Simulation summary

amorphous oxide of In and Ga in the atomic ratio 1:1, Ga atom (bonded to 4 O; 2.41 Å from the defect) at interstitial H (charge +1; as a hydroxyl; nearest metals Ga at 2.3 Å, Ga at 2.4 Å, Ga at 2.7 Å, Ga at 2.8 Å and In at 2.9 Å) by LAK on r²SCAN geometries (remark: such values missed their lab check; a learned potential made the glass) → ⁷¹Ga C_Q -14.4 MHz